Calculated properties

When a Cl atom (bonded to 3 Ir of the surface) of the adsorbed product of the step AlCl3 → AlCl2* + Cl* on Ir(111) (clean surface) (surface concentration Γ = 0.98 nm⁻²) is calculated with RPBE ΔSCF on r2SCAN+rVV10 geometries (remark: not checked against measurements; the product may have lower forms), the Cl 2p3/2 XPS chemical shift referenced to Cl bonded to Al in the free AlCl3 molecule after addition of the adsorbate-free surface's work function is -2.16 eV. We ran DFT-HSE06 on freestanding 1T-SnSe2 monolayer with one Sn adatom (remark: depends on the cell's size; such values missed their lab check) and found that its ε(2+/+) − E_v is 0.55 eV, its E_c − ε(2+/+) is 0.97 eV, its Fermi-level position of the +2/+1 charge-state transition, with the vacuum level as zero is -6.03 eV, its ε(+/0) − E_v is 1.03 eV, its E_c − ε(+/0) is 0.50 eV and its Fermi-level position of the +1/0 charge-state transition, with the vacuum level as zero is -5.55 eV.